First-principles data

According to HSE06, a neutral Cl interstitial in RbCrCl3 (P-1) (30-atom cell) (remark: not the ground state) has a theoretical electronic gap between occupied and empty levels of 1.984 eV, a net spin magnetic moment per cell of 23 Bohr magnetons and a maximum local spin moment of 3.598 Bohr magnetons. At the LDA level, Ge_Bi in Mg2BiPO6 (Cmcm) (1 in 4) shows a theoretical electronic gap between occupied and empty levels of 0.613 eV. According to PBEsol, V_Y^{×} in YPdAs (P31m) (27-atom cell) has a theoretical electronic gap between occupied and empty levels of 0.000 eV. At the PBEsol level, Ge_Ta in ZrTaN3 (Pnma) (1 in 8) shows a theoretical electronic gap between occupied and empty levels of 0.000 eV. According to PBEsol, N_S (site 3 of 5) in Rb4In2S5 (P-1) (10% N) has a theoretical electronic gap between occupied and empty levels of 0.430 eV. According to optB88-vdW, Sb_P^{×} in Ga5PSb4 (I-4) (40-atom cell) has a theoretical electronic gap between occupied and empty levels of 0.200 eV. According to HSE06, P_O (2-fold site) in indium orthovanadate-V (6.25% P) has a theoretical electronic gap between occupied and empty levels of 1.809 eV, a net spin magnetic moment per cell of 1 Bohr magnetons and a maximum local spin moment of 0.981 Bohr magnetons. According to PBEsol, Si3Ge2Sn (I-4m2) has a theoretical electronic gap between occupied and empty levels of 0.098 eV.